Calculated properties

Task: estimate the mBJ result for a neutral K interstitial (K_i) in CsKSeF6 (space group P312) (27-site supercell).
Answer: net spin moment of the cell 1 μB and largest spin moment on one atom 0.242 μB

Task: estimate the DFT-PBEsol result for a neutral Fe vacancy (VFe) in NaFeGe2O6 (space group C2/c) (40-site supercell) (remark: not the ground state).
Answer: net spin moment of the cell 12 μB and largest spin moment on one atom 3.633 μB

Task: estimate the rVV10 result for neutral antisite Te on the Mo sublattice (TeMo) in WMoS3Te (space group R3m) (54-site supercell) (remark: doubtful: the moment doesn't fit the electron count, so bands are partly filled on this k-mesh).
Answer: net spin moment of the cell 1.562 μB and largest spin moment on one atom 0.139 μB

Task: estimate the DFT-HSE06 result for Fe on the Au site (FeAu) (4-fold site) in Ni3Au3Te8 (space group R-3m) (on 1 of 6 sublattice sites) (remark: doubtful).
Answer: net spin moment of the cell 3.049 μB and largest spin moment on one atom 3.395 μB